Compound & Case & Method & Mean Bader charge of Ge [e] & Mean Bader charge of Hf [e] & Mean Bader charge of Zr [e] & Mean Bader charge of O [e] \\
\hline
Ge-substituted Pca2₁ Hf0.5Zr0.5O2, 6.25% of cation sites & epitaxially strained to the (001) plane of the polar phase at -1% biaxial strain, in its own lowest-energy orientation, single Hf15Zr15Ge2O64 SQS & r²SCAN+rVV10 & 2.52 & 2.73 & 2.69 & -1.35 \\